DFT results

At the ωB97X-D3(BJ) level, gaseous SiH2(C2H4)⁺ (doublet, cation of: (ethylene)dihydridosilicon) shows a silicon–hydrogen distance (centre to ligand) of 1.464 Å, a silicon–carbon distance (centre to ligand) of 1.991 Å, a C2H4-Si-H angle of 118 degrees and a ∠H–Si–H of 123 °.

According to ωB97X-D3(BJ), the oxidative addition RhCl(CO)2(g) + SiH2Cl2(g) → RhH(SiHCl2)Cl(CO)2(g) has a d(Si–H) of the broken bond in the product of 2.03 Å, a Mayer bond order between the formerly bonded Si and H atoms in the product of 0.20, a new Rh–Si bond length in the product of 2.27 Å, a Mayer bond order (MBO) of the newly formed Rh–Si bond in the product of 0.99, a new Rh–H bond length in the product of 1.57 Å and a Mayer bond order (MBO) of the newly formed Rh–H bond in the product of 0.75.

According to B3LYP-D4/C-PCM, the first transition state in the aqueous cleavage of the Si-H bond of Si(SiH3)F2-H (a cluster model of silicon) by HF (3 further explicit waters, etchant at 1 mol/L, associative path; at this point: Si-F forms and H transfer) has a Si–H(leaving group) distance of 1.470 Å, an imaginary frequency (absolute value) of 48 cm^-1, a silicon–fluorine separation along the forming bond of 2.507 Å and an angle between the forming bond and the leaving-group bond of 74 °.

According to ωB97X-D3(BJ), the bimolecular gas-phase exchange SiH2Cl2 + SiH2I2 → SiHCl2I + SiH3I has a R_Si–H (reacting bond in reactant 1) of 1.47 Å, a Si-H Mayer BO (reacting bond, reactant 1) of 0.94, a Hirshfeld charge q_Si in reactant 1 of 0.35 e, a d(Si–I) of the reacting bond in the second reactant of 2.41 Å, a Mayer bond order in reactant 2 of the Si–I bond involved in the reaction of 1.18 and a silicon partial charge in reactant 2 (Hirshfeld scheme) of 0.24 e.

At the B3LYP-D4/C-PCM level, Si(NH2)3-H (solvent: water) (starting structure, before any attack on the bond at the dash) shows a Si–H(leaving group) distance of 1.490 Å.

According to ωB97X-D3(BJ), the oxidative addition reaction Ir(acac)(CO) + SiH4 → IrH(SiH3)(acac)(CO) in the gas phase (acac: acetylacetonate) has a d(Si–H) of the broken bond in the product of 2.22 Å, a Mayer bond order between the formerly bonded Si and H atoms in the product of 0.16, a new Ir–Si bond length in the product of 2.30 Å, a Mayer bond order (MBO) of the newly formed Ir–Si bond in the product of 1.06, a new Ir–H bond length in the product of 1.58 Å and a Mayer bond order (MBO) of the newly formed Ir–H bond in the product of 0.81.

At the B3LYP-D4/C-PCM level, the third transition state in the aqueous cleavage of the Si-H bond of Si(GeH3)(SiH3)(OH)-H (a cluster model of SiGe) by F⁻ (3 further explicit waters, etchant at 1 mol/L, associative path; at this point: 2 H transfers) shows a Si–H(leaving group) distance of 4.335 Å and an imaginary frequency (absolute value) of 1219 cm^-1.

At the B3LYP-D4/C-PCM level, the first transition state in the aqueous oxidation of the Si-H bond of Si(OH)F2-H by HO2⁻ (3 further explicit waters, etchant at 1 mol/L, multistep oxidation; at this point: Si-O forms) (remark: the vibrations don't confirm a saddle) shows a Si–H(leaving group) distance of 1.461 Å, an imaginary frequency (absolute value) of 27 cm^-1, a silicon–oxygen separation along the forming bond of 3.370 Å and an angle between the forming bond and the leaving-group bond of 71 °.